Computed values

## glassy Ga₂O₃, O atom (neighbours Ga at 1.82 Å (which has 3 O), Ga at 1.87 Å (5 O), Ga at 1.89 Å (5 O); 3.2 Å from the defect) at an O vacancy (charge +1; the missing O was bonded to 3 Ga; nearest metals Ga at 1.8 Å, Ga at 1.9 Å, Ga at 2.2 Å, Ga at 3.4 Å and Ga at 3.5 Å)
LAK on r2SCAN geometries results
remark: a learned potential made the glass; this form is never the stable one in HSE06
atomic s spin population ρs in the PAW sphere: 0.005 electrons
p-electron spin moment of the atom within its PAW sphere: 0.041 electrons

## low-density amorphous InGaZnO₄ (4.75 g/cm³), In atom (neighbours O at 2.03, 2.04, 2.11 and 2.12 Å; nearest metal Ga at 3.39 Å; 3.14 Å from the defect) at interstitial H (charge 0; as H on metal; nearest metals Zn at 1.8 Å, Zn at 1.8 Å, In at 2.7 Å, Ga at 2.9 Å and In at 3.1 Å)
r²SCAN results
remark: a learned potential made the glass; the structure isn't a minimum in HSE06; this form is never the stable one in HSE06
atomic s spin population ρs in the PAW sphere: -0.002 electrons
p-electron spin moment of the atom within its PAW sphere: -0.003 electrons
nd↑ − nd↓ in the atom's PAW sphere: 0.001 electrons

## a-In–Ga–Zn–O with cation ratio In:Ga:Zn = 1:3:6, Ga atom (neighbours O at 1.89, 1.90, 1.92 and 1.92 Å; nearest metal Zn at 2.88 Å; 1.65 Å from the defect) at an O vacancy (charge +1; the missing O was bonded to 1 In, 2 Ga and 1 Zn; nearest metals Ga at 1.7 Å, Zn at 1.9 Å, In at 2.5 Å, Ga at 2.7 Å and Ga at 3.0 Å)
HSE06 on r2SCAN geometries results
remark: a learned potential made the glass; it may ionize in a larger cell; this form is never the stable one in HSE06
atomic s spin population ρs in the PAW sphere: 0.025 electrons
p-electron spin moment of the atom within its PAW sphere: 0.019 electrons
nd↑ − nd↓ in the atom's PAW sphere: 0.008 electrons

## a-In–Ga–Zn–O with cation ratio In:Ga:Zn = 1:1:2, In atom (neighbours O at 2.07, 2.12, 2.12, 2.18 and 2.18 Å; nearest metal Zn at 2.91 Å; 4.66 Å from the defect) at an O vacancy holding one H (charge 0; as H on metal; the missing O was bonded to 1 Ga and 3 Zn; nearest metals Zn at 1.8 Å, Ga at 1.8 Å, Zn at 2.9 Å, Zn at 3.4 Å and Zn at 3.4 Å)
LAK on r2SCAN geometries results
remark: a learned potential made the glass; this form is never the stable one in HSE06
atomic s spin population ρs in the PAW sphere: 0.001 electrons
p-electron spin moment of the atom within its PAW sphere: 0.002 electrons
nd↑ − nd↓ in the atom's PAW sphere: 0.001 electrons

## amorphous Ga-Zn mixed oxide with a molar Ga-to-Zn ratio of 5:1, O atom (neighbours Ga at 1.90 Å (which has 6 O), Ga at 1.93 Å (5 O), Ga at 2.10 Å (6 O), Zn at 2.13 Å (4 O); 2.58 Å from the defect) at interstitial H (charge 0; as H on metal; nearest metals Zn at 1.8 Å, Zn at 2.3 Å, Ga at 2.5 Å, Ga at 2.9 Å and Ga at 3.1 Å)
LAK on r2SCAN geometries results
remark: a learned potential made the glass; this form is never the stable one in HSE06
atomic s spin population ρs in the PAW sphere: 0.002 electrons
p-electron spin moment of the atom within its PAW sphere: 0.059 electrons

## amorphous Ga-Zn mixed oxide with a molar Ga-to-Zn ratio of 1:2, Zn atom (neighbours O at 1.85, 1.87 and 1.99 Å; nearest metal Zn at 3.08 Å; 4.14 Å from the defect) at an O vacancy (charge +1; the missing O was bonded to 4 Zn; nearest metals Zn at 1.8 Å, Zn at 2.2 Å, Zn at 2.2 Å, Zn at 2.5 Å and Zn at 3.3 Å)
LAK on r2SCAN geometries results
remark: a learned potential made the glass; it may ionize in a larger cell; this form is never the stable one in HSE06
atomic s spin population ρs in the PAW sphere: 0.004 electrons
p-electron spin moment of the atom within its PAW sphere: 0.002 electrons
nd↑ − nd↓ in the atom's PAW sphere: 0.001 electrons

## amorphous In-Ga-Zn oxide (In:Ga:Zn = 1:3:2), In atom (neighbours O at 2.05, 2.07, 2.14, 2.15 and 2.40 Å; nearest metal In at 3.35 Å; 4.3 Å from the defect) at an O vacancy (charge +1; the missing O was bonded to 2 Ga and 1 Zn; nearest metals Ga at 1.7 Å, Ga at 1.8 Å, Zn at 2.0 Å, Ga at 2.7 Å and Zn at 3.4 Å)
r²SCAN results
remark: a learned potential made the glass; this form is never the stable one in HSE06
atomic s spin population ρs in the PAW sphere: 0.002 electrons
p-electron spin moment of the atom within its PAW sphere: 0.001 electrons
nd↑ − nd↓ in the atom's PAW sphere: 0.000 electrons

## amorphous In-Zn mixed oxide with a molar In-to-Zn ratio of 5:1, H atom (neighbours Zn at 1.75 Å (which has 4 O), In at 2.10 Å (4 O); nearest O at 2.29 and 2.43 Å) at interstitial H (charge 0; as H on metal; nearest metals Zn at 1.7 Å, In at 2.1 Å, In at 3.0 Å, In at 3.1 Å and In at 3.2 Å)
HSE06 on r2SCAN geometries results
remark: a learned potential made the glass; the structure isn't a minimum in HSE06; this form is never the stable one in HSE06
atomic s spin population ρs in the PAW sphere: 0.185 electrons

## amorphous In-Ga-Zn oxide (In:Ga:Zn = 5:1:6), O atom (neighbours Zn at 1.94 Å (which has 4 O), In at 2.05 Å (3 O), In at 2.11 Å (5 O); 3.86 Å from the defect) at an O vacancy (charge +1; the missing O was bonded to 1 In and 3 Zn; nearest metals In at 2.0 Å, Zn at 2.4 Å, Zn at 2.5 Å, Zn at 2.7 Å and Zn at 3.7 Å)
LAK on r2SCAN geometries results
remark: a learned potential made the glass; this form is never the stable one in HSE06
atomic s spin population ρs in the PAW sphere: 0.003 electrons
p-electron spin moment of the atom within its PAW sphere: 0.049 electrons

## amorphous Ga-Zn oxide (Ga:Zn = 1:5), Zn atom (neighbours O at 1.92, 1.97 and 2.00 Å; nearest metal Zn at 2.91 Å; 2.0 Å from the defect) at an O vacancy (charge +1; the missing O was bonded to 4 Zn; nearest metals Zn at 1.5 Å, Zn at 2.0 Å, Zn at 2.0 Å, Zn at 2.9 Å and Zn at 3.5 Å)
r²SCAN results
remark: a learned potential made the glass; this form is never the stable one in HSE06
atomic s spin population ρs in the PAW sphere: 0.036 electrons
p-electron spin moment of the atom within its PAW sphere: 0.043 electrons
nd↑ − nd↓ in the atom's PAW sphere: 0.008 electrons

## a-In–Ga–Zn–O with cation ratio In:Ga:Zn = 5:1:3, In atom (neighbours O at 2.08, 2.12, 2.14 and 2.29 Å; nearest metal Ga at 2.99 Å; 1.94 Å from the defect) with the most spin in its sphere at an O vacancy (charge +1; the missing O was bonded to 3 In and 1 Zn; nearest metals In at 1.9 Å, In at 2.1 Å, In at 2.7 Å, Zn at 2.7 Å and In at 3.6 Å)
HSE06 on r2SCAN geometries results
remark: a learned potential made the glass; it may ionize in a larger cell; this form is never the stable one in HSE06
atomic s spin population ρs in the PAW sphere: 0.091 electrons
p-electron spin moment of the atom within its PAW sphere: 0.070 electrons
nd↑ − nd↓ in the atom's PAW sphere: 0.008 electrons

## amorphous In-Ga mixed oxide with a molar In-to-Ga ratio of 1:1, O atom (neighbours Ga at 1.88 Å (which has 4 O), In at 2.22 Å (5 O), In at 2.23 Å (6 O), In at 2.37 Å (6 O); 3.46 Å from the defect) at an O vacancy (charge +1; the missing O was bonded to 2 In and 1 Ga; nearest metals In at 1.9 Å, In at 2.0 Å, Ga at 2.3 Å, Ga at 3.6 Å and Ga at 3.6 Å)
HSE06 on r2SCAN geometries results
remark: a learned potential made the glass; this form is never the stable one in HSE06
atomic s spin population ρs in the PAW sphere: 0.005 electrons
p-electron spin moment of the atom within its PAW sphere: 0.040 electrons

## amorphous In-Ga mixed oxide with a molar In-to-Ga ratio of 1:2, In atom (neighbours O at 2.03, 2.06, 2.10 and 2.16 Å; nearest metal Ga at 3.19 Å; 4.99 Å from the defect) at an O vacancy (charge +1; the missing O was bonded to 1 In and 2 Ga; nearest metals In at 1.9 Å, Ga at 1.9 Å, Ga at 2.3 Å, Ga at 3.1 Å and Ga at 3.7 Å)
HSE06 on r2SCAN geometries results
remark: a learned potential made the glass; this form is never the stable one in HSE06
atomic s spin population ρs in the PAW sphere: 0.004 electrons
p-electron spin moment of the atom within its PAW sphere: 0.004 electrons
nd↑ − nd↓ in the atom's PAW sphere: 0.001 electrons

## amorphous In-Ga mixed oxide with a molar In-to-Ga ratio of 1:5, O atom (neighbours Ga at 1.84 Å (which has 3 O), Ga at 1.89 Å (4 O), Ga at 1.99 Å (5 O); 2.83 Å from the defect) at an O vacancy (charge +1; the missing O was bonded to 3 Ga; nearest metals Ga at 1.8 Å, Ga at 1.8 Å, Ga at 2.0 Å, Ga at 3.3 Å and Ga at 3.5 Å)
LAK on r2SCAN geometries results
remark: a learned potential made the glass; this form is never the stable one in HSE06
atomic s spin population ρs in the PAW sphere: 0.006 electrons
p-electron spin moment of the atom within its PAW sphere: 0.051 electrons

## a-In–Ga–Zn–O with cation ratio In:Ga:Zn = 3:2:1, Ga atom (neighbours O at 1.85, 1.88, 1.90 and 2.01 Å; H at 1.84 Å; nearest metal In at 3.05 Å; 1.84 Å from the defect) at interstitial H (charge 0; as H on metal; nearest metals Ga at 1.8 Å, In at 2.0 Å, Zn at 2.4 Å, In at 2.5 Å and Ga at 2.8 Å)
HSE06 on r2SCAN geometries results
remark: a learned potential made the glass; the structure isn't a minimum in HSE06; this form is never the stable one in HSE06
atomic s spin population ρs in the PAW sphere: -0.006 electrons
p-electron spin moment of the atom within its PAW sphere: -0.004 electrons
nd↑ − nd↓ in the atom's PAW sphere: 0.011 electrons

## amorphous In-Ga-Zn oxide (In:Ga:Zn = 3:1:1), Zn atom (neighbours O at 1.91, 1.94 and 2.04 Å; nearest metal In at 2.79 Å; 1.73 Å from the defect) at an O vacancy (charge +1; the missing O was bonded to 2 In and 2 Zn; nearest metals Zn at 1.7 Å, In at 2.1 Å, Zn at 2.3 Å, In at 2.4 Å and In at 3.8 Å)
LAK on r2SCAN geometries results
remark: a learned potential made the glass; it may ionize in a larger cell; this form is never the stable one in HSE06
atomic s spin population ρs in the PAW sphere: 0.040 electrons
p-electron spin moment of the atom within its PAW sphere: 0.050 electrons
nd↑ − nd↓ in the atom's PAW sphere: 0.011 electrons